Computed values

Calculations on cubic strontium titanate (Pm-3m, no. 221) with GGA-PBE yield a theoretical widest gap near the Fermi level of 1.804 eV and a theoretical gap between filled and empty levels of 1.804 eV. In the lab, SrTiO3 (Pm-3m) shows a band gap of 3.2 eV (bulk).

Calculations on CoNi4Si10 (Immm) with MACE-MPA-0 (machine-learned potential) yield a shear modulus (Hill average) of 56.92 GPa, a Young's modulus (Hill average) of 154.1 GPa and a Poisson's ratio (Hill average) of 0.354.

Calculations on Sr2HfZrO6 (I4/m) with LDA (remark: doubtful: it includes the strain energy of another functional's geometry) yield an energy of mixing from SrHfO3 and SrZrO3 in the I4/mcm structure of -0.022 meV/atom.

With r²SCAN, we obtain for the (110) surface of elpasolite cesium sodium indium chloride (11.1 Å slab) a mean distance to the nearest neighbour of 2.752 Å, a distance between the film's outermost nuclei of 10.89 Å and a shortest distance between two atoms of 2.435 Å.

Calculations on a neutral Al vacancy in hcp Al (P63/mmc) (36-atom cell) with GGA-PBEsol yield a mean outward shift of the defect site's first shell of neighbours of -0.035 Å and a largest shift of a host atom of 0.042 Å.

Calculations on the (110) surface of tetragonal Co1 Ge1 Ni1 Si1 (P4mm, no. 99) (4.4 Å slab) with LDA yield a work function of 5.1 eV.

With GGA-PBEsol, we obtain for monoclinic Al5 As2 In3 P2 Sb4 (Cm, no. 8) a mean distance from In to its 4 nearest neighbours of 2.675 Å and a mean distance from Al to its 4 nearest neighbours of 2.562 Å.

With HSE06@PBE, we obtain for the (010) surface of alpha′-gallium(III) sulfide (Cc, no. 9) (13.1 Å slab) a theoretical band gap of 2.7 eV. When bulk Ga2S3 (α, monoclinic, Cc) is measured, the optical gap is 3.44 eV.

With MACE-MPA-0 (machine-learned potential), we obtain for CsYCdN2 (P-4m2) a volume of 25 Å³/atom.

Calculations on the (10-10) surface of wurtzite aluminum phosphide (6.7 Å slab) with GGA-PBEsol yield an electron affinity of 4.0 eV.

Calculations on the (11-20) surface of rhombohedral Al1 In1 Sb2 (R3m, no. 160) (8.9 Å slab) with GGA-PBEsol yield a surface energy of 0.5 J/m2.

Calculations on Lu substituting for Th in ThPt2 (Fd-3m) (1 in 8) with GGA-PBEsol yield a substitution energy of -0.5 eV.

With rVV10, we obtain for a freestanding sheet of Al2 Ge1 I2 a work function of 4.8 eV.

With PBE+D3(BJ), we obtain for the (100) surface of tetragonal Al1 Ga2 P3 (I-4m2, no. 119) (5.8 Å slab) (remark: doubtful: it includes the strain energy of another functional's geometry) a surface energy of 1.1 J/m2.

Calculations on Sn2PbS2Se (Cmcm) with GGA-PBEsol yield a highest zone-centre vibration of the computed cell of 185.4 cm⁻¹.

With PW91, we obtain for the (001) surface of cubic nickel monoaluminide (P2_13, no. 198) (11.6 Å slab) a density of states within about 0.2 eV of the Fermi level of 0.340 states/eV per atom.